Calculations on CaGe₂ (space group I4/mmm) with PBE (remark: doubtful: it includes the strain energy of another functional's geometry) yield a relative energy E_rel (reference: P63mc structure) of 185.5 meV atom⁻¹.

With PBEsol, we obtain for zinc-blende ZnS (space group F-43m) a relative energy E_rel (reference: P63mc structure) of -1.41 meV atom⁻¹.

Calculations on SiC (space group P3m1) with PBEsol yield a relative energy E_rel (reference: P63mc structure) of 1.02 meV atom⁻¹.

Calculations on β-AgI (space group P63mc) (started as wurtzite) with LDA (remark: doubtful: it includes the strain energy of another functional's geometry) yield a relative energy E_rel (reference: P63mc structure) of 15.71 meV atom⁻¹.

Calculations on zinc-blende HfC (space group F-43m) with PET-OMat-S (machine-learned potential) yield a relative energy E_rel (reference: P63mc structure) of 75.63 meV atom⁻¹.

With MACE-MPA-0 (machine-learned potential), we obtain for wurtzite SnC (initialized in the wurtzite phase) a relative energy E_rel (reference: P63mc structure) of 0.55 meV atom⁻¹.

Calculations on MoN (space group P63/mmc) with PET-OMAD-S (machine-learned potential) yield a relative energy E_rel (reference: P63mc structure) of 17.56 meV atom⁻¹.

Calculations on SnS₂ (space group I4̄2d) with PBE+D3(BJ) yield a relative energy E_rel (reference: P63mc structure) of 113.2 meV atom⁻¹.

Calculations on CdS (space group R3m) with PET-MAD-S 1.6 (machine-learned potential) yield a relative energy E_rel (reference: P63mc structure) of 0.27 meV atom⁻¹.

Calculations on WN (space group F4̄3m) with r²SCAN (remark: doubtful: it includes the strain energy of another functional's geometry) yield a relative energy E_rel (reference: P63mc structure) of 445.7 meV atom⁻¹.